First-principles data

DFT (PBEsol) gives Nb2Mg (I4/mmm) a K0 of 95 GPa.